Computed values

With DFT-LDA, we obtain for GeC (germanium carbide) in R-3m (on the lattice of SiC) (remark: doubtful: the gap is so narrow that the bands may be crossed or inverted) a calculated bandgap energy of 0.02 eV.

With r2SCAN meta-GGA, we obtain for La5LuO9 in P3m1 a calculated bandgap energy of 4.11 eV.

Calculations on Fe3CoPd2 in P3m1 with DFT (PBEsol) yield a max. atomic spin moment ms of 2.767 Bohr magnetons.

With DFT (PBEsol), we obtain for Nb2O5 in P2/m an energy relative to the Pmmn phase of 12.72 meV/atom.

Calculations on Ga2AlP3 in P3m1 (-2% uniaxial strain along [0001]) with DFT-LDA yield an E_strained − E_unstrained of 4.076 meV/atom and a uniaxial tensile stress (negative in compression) of -3.189 GPa.

With PET-MAD-S 1.6+D3(BJ) (machine-learned potential), we obtain for Au2GaAlS4 in I-4 (at 6 GPa) a volume per atom of 19.3 Å³/atom.

With MACE-MPA-0+D3(BJ) (machine-learned potential), we obtain for MgZnSe2 in R3m a volume per atom of 24.5 Å³/atom.

With r2SCAN+rVV10, we obtain for SnSb2O6 in R3 (+1.5% uniaxial strain along [11-20]) (remark: doubtful) an orientationally averaged effective hole mass (harmonic average) of 2.333 m_e.

With GFN1-xTB (tight binding), we obtain for SiGe in Pmma (-3% biaxial strain in the (100) plane) a lowest ω_opt(Γ) (< 0 if imaginary) of 75.79 cm^-1.

With Tersoff (force field), we obtain for GeSi4 in R3m a volume per atom of 20.5 Å³/atom.

With PET-OMat-S (machine-learned potential), we obtain for C54 TiGe2 in Fddd (-1.5% biaxial strain in the (001) plane) an E_strained − E_unstrained of 4.594 meV/atom and an average of the two in-plane principal stresses (tension taken as positive) of -3.091 GPa.

With PET-MAD-S 1.6 (machine-learned potential), we obtain for HfZrN2 in P-6m2 an E_f of -1.95 eV/atom.

Calculations on Li2NiIn in F-43m (+2.4% biaxial strain in the (111) plane, other dimensions held) with DFT (PBEsol) yield a calculated bandgap energy of 0.00 eV.

With DFT (PBEsol), we obtain for YInAlN3 in I4mm (at 2.5 GPa) an a-axis length of 3.281 Å, a c of 13.25 Å, a ρ_calc of 6.353 g/cm^3, a mean distance to the closest neighbouring atom of 2.085 Å, a shortest center-to-vertex distance in the In coordination polyhedron of 2.120 Å and a distance from In to its farthest first-shell neighbor of 2.445 Å.

Calculations on KNaPbN2 in P-4m2 (-0.75% uniaxial strain along [110]) with DFT (PBE) yield a calculated bandgap energy of 0.00 eV.

Calculations on Ti2NiSi in I-4m2 with PET-OMat-S (machine-learned potential) (remark: without LO-TO splitting) yield an ω_max(Γ) of 393 cm^-1.